Simulation summary

We ran MS2 on MgY2S4 (P-6m2) (remark: doubtful: it includes the strain energy of another functional's geometry) and found that its formation enthalpy is -1.85 eV/atom.